Simulation summary

At the r2SCAN meta-GGA level, a (0001)-oriented Re4FeAlB2 surface (P-6m2, No. 187) shows a specific surface energy of 2.30 J/m^2.

At the r2SCAN meta-GGA level, a (100)-oriented V2SiS4 surface (Fd-3m, No. 227) shows a specific surface energy of 0.76 J/m^2.

At the r2SCAN meta-GGA level, a (111)-oriented CsInCl3 surface (Fm-3m, No. 225) shows a specific surface energy of 0.10 J/m^2.

At the r2SCAN meta-GGA level, a (11-22)-oriented Nb2MnFe3 surface (P63/mmc, No. 194) shows a specific surface energy of 2.57 J/m^2.

According to r2SCAN meta-GGA, a (011)-oriented VCrCo2Si2 surface (Pmn21, No. 31) has a specific surface energy of 2.40 J/m^2.

At the DFT (PBEsol) level, a (221)-oriented HfOs3B surface (Pm-3m, No. 221) shows a specific surface energy of 3.35 J/m^2.

At the r2SCAN meta-GGA level, the (10-11) surface of C14 Laves phase NbFe2 (P63/mmc) shows a specific surface energy of 2.74 J/m^2.

At the r2SCAN+U level, a (110)-oriented FeO3 surface (I222, No. 23) shows a specific surface energy of 0.41 J/m^2.

According to r2SCAN meta-GGA, the (20-21) surface of TaCoAs2 (P63/mmc) (no spin) has a specific surface energy of 1.54 J/m^2.

According to r2SCAN meta-GGA, the (012) surface of BiGaO3 (Pmc21) has a specific surface energy of 0.85 J/m^2.

At the r2SCAN meta-GGA level, a (105)-oriented CeMgScN3 surface (Imm2, No. 44) shows a specific surface energy of 1.12 J/m^2.

At the r2SCAN meta-GGA level, a (100)-oriented A15 Nb3Ga surface shows a specific surface energy of 2.16 J/m^2.